Formula; Space group; Functional; D(EF) with spin-orbit interaction [per eV per atom]
Ni3SnS4; C2; r2SCAN; 0.20
YTh2B6C3; P6/mmm; r2SCAN; 0.23
Au4Al2Sn; R-3m; r2SCAN; 0.26
RbBa2Os3O12; R-3m; r2SCAN; 0.12
Ba3Sn2Bi3; C2/m; r2SCAN+rVV10; 0.53
Ba2Pd6InSn; C2/m; r2SCAN; 0.35
Tl3VBr7; C2; r2SCAN+U+rVV10; 0.12
Mg2Ir2Ga3; C2/m; r2SCAN; 0.34